crystal  space group  case  theory  result
RbCo₃O₆  -  (010)-oriented slab, ca. 13 Å thick, in the ordered crystal's own setting  DFT-r2SCAN  E_vac − E_F 5.60 eV
ordered ScSe₀.₈S₀.₂  Immm  -  HSE12s  calculated VBM–CBM gap 0.00 eV
Be₄Sn₄P₄BiSb₃  P1  -  DFT-r2SCAN  mixing energy relative to BeSnPBi and BeSnPSb in the Cc structure 1.127 meV per atom
La₃In₂Ge  -  (101̄0)-oriented slab, ~9 Å thick, indexed on the ordered crystal's axes, outermost In replaced by Ga  DFT-r2SCAN  electronic DOS in a window of about ±0.2 eV centered on the Fermi energy 0.641 states/eV per atom
Hf₃NbTi₂C₆  C2/m  neutral Nb-on-Hf antisite (site 1 of 2), 24-atom host supercell, chemical potentials taken from the elemental phases  PET-OMat-S (machine-learned potential)  defect formation energy 0.74 eV
Sc₃Ru₂NiSn₃  P6̄2m  (101̄0) slab, 12.8 Å thick layer  DFT-r2SCAN  electronic DOS in a window of about ±0.2 eV centered on the Fermi energy 0.793 states/eV per atom
Ti₆C₂O  P4₂/mnm  (001) slab, 18.3 Å thick layer  HSEsol  calculated VBM–CBM gap 0.00 eV
CuAuF₅  C2/c  -  HLE17  highest spin moment of any atom 0.679 μB
CoPt₂Ni₃  P3m1  (112̄0) slab, 3.9 Å thick layer  DFT-PBEsol  magnetic moment 0.88 μ_B/atom
CaRh2Ge2  I4/mmm  (100) surface, 6.2 Å film  DFT-r2SCAN  electronic DOS in a window of about ±0.2 eV centered on the Fermi energy 0.562 states/eV per atom
Ta₂Fe₃Ga  P6₃/mmc  -  mTASK  electronic DOS in a window of about ±0.4 eV centered on the Fermi energy 0.610 states/eV per atom; electron spin polarization in an energy window around E_F 41.20 %; highest spin moment of any atom 2.479 μB
Rb₂HOBr  P2₁/m  (100) slab, 13.1 Å thick layer  DFT-HSE06  electron affinity (EA) 0.80 eV